{"formula": "ZnSiTeO6", "sg": "P-31c", "xc": "r2SCAN meta-GGA", "theoretical band gap [eV]": 3.33}
{"formula": "La2Rh4BiSb3", "sg": "P-4m2", "xc": "r2SCAN meta-GGA", "states at Fermi level with spin-orbit coupling [per eV per atom]": 0.57}
{"formula": "CaGd4ON4", "sg": "I4/m", "xc": "r2SCAN meta-GGA", "mean Bader charge (Ca) [e]": 1.47, "mean Bader charge (Gd) [e]": 1.87, "mean Bader charge (O) [e]": -1.48, "mean Bader charge (N) [e]": -1.87}
{"formula": "Na3IrCl7", "sg": "Cm", "xc": "r2SCAN+rVV10", "hole mass (at 21° from [10−1]) [m_e]": 2.7, "hole mass (at 5° from [101]) [m_e]": 4.0, "hole mass (along b) [m_e]": 4.9}
{"formula": "EuInBr3", "sg": "Cmcm", "xc": "r2SCAN+rVV10 shifted to the HSE06 gap", "theoretical onset above band gap [eV]": 0.15, "onset of direct absorption at 10 per μm [eV]": 3.29, "direct absorption at 589 nm [per μm]": 0.00, "efficiency of an ideal solar cell 0.5 μm thick by direct absorption [%]": 8.5}
{"formula": "CaNiCN", "sg": "P4/nmm", "xc": "r2SCAN meta-GGA", "unscreened plasma energy of free electrons [eV]": 3.14, "least unscreened plasma energy over polarisations [eV]": 2.60, "lowest plasmon [eV]": 14.11, "sunlight absorbed by an opaque piece [%]": 57, "daylight through a 10 nm film [%]": 47, "width of hyperbolic range [eV]": 0.00}
{"formula": "Ca6AlCr3Si6O24", "sg": "C2/c", "xc": "r2SCAN+U shifted to the HSE06 gap", "refractive index at long wavelengths": 1.78, "electronic permittivity": 3.16, "refractive index at 589 nm": 1.80, "birefringence at long wavelengths": 0.006, "birefringence at 589 nm": 0.007, "Abbe number": 57}
{"formula": "Na2Ga2Te3S", "sg": "C2", "xc": "r2SCAN+rVV10", "electrons per atom (filled shells, Ga 4s)": 1.1, "band centre from the valence band top (filled shells, Ga 4s) [eV]": -6.93, "electrons per atom (filled shells, Ga 4p)": 1.9, "electrons per atom (filled shells, Te 5s)": 1.7, "band centre from the valence band top (filled shells, Te 5s) [eV]": -10.43, "electrons per atom (filled shells, Te 5p)": 4.5}